The (31-1) surface of Ni2Mn3O8 in C2/m (ending in O over MnO2, from the bulk band edges) was studied in r2SCAN+U, where its ionization energy equals 6.86 eV.

Within DFT-HSE06, a (001) slab of LiNb13O33 in C2/m, no. 12 (terminated by a half layer of LiO2 over Nb, from the bulk band edges) is found to have an ionization energy of 5.64 eV.

Within DFT-HSE06, a (10-11) slab of SbTe2Tl in R-3m, no. 166 (terminated by a half layer of Sb over Te, from the bulk band edges) is found to have an ionization energy of 4.34 eV.

Within DFT-r2SCAN, a (11-1) slab of lanarkite-type MoO5Pb2 (terminated by Pb over O, from the bulk band edges) is found to have an ionization energy of 5.58 eV.

Within DFT-r2SCAN, a (101) slab of O4RhSb in I41md, no. 109 (terminated by O over RhO2, from the bulk band edges) is found to have an ionization energy of 6.90 eV.

Within DFT-HSE06, a (10-10) slab of 8H-CSi (terminated by CSi (out of Si3C3) over Si2C2 (out of Si3C3) and Si2C2, from the bulk band edges) is found to have an ionization energy of 6.29 eV. When CSi (phase not stated) is measured, the ionisation energy is 6.5 eV (approximate value).

The (001) surface of YScN2 in P4/mmm (ending in YN over ScN, from the bulk band edges) was studied in DFT-HSE06, where its ionization energy equals 2.97 eV.

Within DFT-HSE06, a (11-20) slab of CrF6In3 in R-3, no. 148 (terminated by In over In, 4 F, In and F, from the bulk band edges) is found to have an ionization energy of 4.56 eV.

A (001) slab of AlBeHO5Si in P21/c, no. 14 (terminated by H over a half layer of O, BeO (out of BeSiO2), a half layer of Al, SiO (out of BeSiO2), a half layer of O, O and H, from the bulk band edges) was studied in DFT-HSE06, where its ionization energy equals 7.78 eV.

The (101) surface of MgIn2SnAs4 in I-42m (ending in half a plane of Mg over As, from the bulk band edges) was studied in r2SCAN+rVV10, where its ionization energy equals 5.01 eV.

A (100) slab of Ga2GeNa2Se6 in Fdd2, no. 43 (terminated by Se over Ge, from the bulk band edges) was studied in DFT-HSE06, where its ionization energy equals 6.93 eV.

The (20-1) surface of SrZn2F6 in C2/m (ending in F over Zn, from the bulk band edges) was studied in DFT-HSE06, where its ionization energy equals 9.49 eV.